Q: What does r2SCAN+rVV10 give for the HgMgSeS (112̄0) surface [P3m1, trigonal]?
A: The ionization energy is 6.11 eV.